Q: What does ωB97M-V/SMD//B3LYP-D4 with no outer waters give for [Ce(NO3)(H2O)8]³⁺(aq) (tricapped trigonal prismatic, singlet, ligand bound by 1 O; ligand, in any protonation state: nitrate)?
A: The IAO charge on Ce is 1.53 e, the total IAO charge on coordinated NO3 is -0.56 e, the average H2O ligand charge (IAO) is 0.25 e and the max q_IAO(H) is 0.443 e.